DFT results

At the DD-PBE0 on HSE06 geometries level, a Ti substitutional on Zr neighboring a La substitutional on Zr in m-ZrO2 (charge -2, spin 1/2, about C1 symmetry, nucleus: Zr with 7 O at 2.06 to 2.23 Å, 3.27 Å from the atom with the most spin) (remark: not checked against measurements) shows a quadrupole coupling eQVzz/h of ⁹¹Zr of -25.9 MHz.